DFT results

anatase titanium dioxide (I4_1/amd, #141) was studied in LDA, where its conduction-band effective mass equals 0.54 m0. Measurements on it find an electron mass of 1 m_e (anatase, approximate).
Within PET-OMat-S (machine-learned potential), AgCu4CoSn2 intermetallic (R3m, #160) is found to have a bulk modulus B of 111 GPa.